DFT results

At the PET-OMat-S (machine-learned potential) level, the (010) monoclinic HfO2 surface [P21/c] (10.4 Å thick layer) shows a surface energy of 2.4 J/m2. At the Stillinger-Weber (force field) level, the (100) surface of CdHg4S5 [I-4m2] (8.5 Å film) shows a surface energy of 0.7 J/m2. At the RPBE+D3 level, the (11-20) ordered Ca0.5Sr0.5F2 surface [R-3m] (4.0 Å thick layer) (remark: doubtful: it includes the strain energy of another functional's geometry) shows a surface energy of 0.5 J/m2. At the PBEsol level, the (010) facet of titanium niobium oxide TiNbO4 [Pnc2] (7.0 Å thick layer) shows a surface energy of 1.3 J/m2. According to PBE, the (11-20) ordered AlP0.8As0.2 surface [R3m] (5.9 Å thick layer) has a surface energy of 0.9 J/m2. According to PBEsol, the (010) facet of indium aluminum phosphide In2AlP3 [Cc] (18.2 Å thick layer) has a surface energy of 0.8 J/m2. According to PBE+D3, the (11-20) ordered Cd0.5Mg0.5S0.5Te0.5 surface [P3m1] (6.5 Å thick layer) (remark: doubtful: it includes the strain energy of another functional's geometry) has a surface energy of 0.5 J/m2. According to r²SCAN, the (100) facet of titanium tin oxide TiSnO4 [I-4m2] (5.7 Å thick layer) (remark: doubtful: it includes the strain energy of another functional's geometry) has a surface energy of 0.9 J/m2. At the PBE level, the (100) ordered In0.2Ga0.8 surface [P4/nbm] (8.6 Å thick layer) (remark: doubtful: it includes the strain energy of another functional's geometry) shows a surface energy of 0.4 J/m2. In experiments on CdO (Fm-3m), the mean surface energy is 0.5 J/m² (rough surface enthalpy from heat of dissolution of powder, heat of solution calorimetry). According to PBEsol, the (110) rock salt CdO surface (11.8 Å thick layer) (remark: doubtful: it includes the strain energy of another functional's geometry) has a surface energy of 1.4 J/m2. According to PBEsol, the (0001) Na3As-type Na3Sb surface (14.3 Å thick layer) (remark: doubtful: it includes the strain energy of another functional's geometry) has a surface energy of 0.3 J/m2. At the PBE level, the (11-20) InBNAs surface [R3m] (6.9 Å thick layer) (remark: doubtful: it includes the strain energy of another functional's geometry) shows a surface energy of 0.7 J/m2.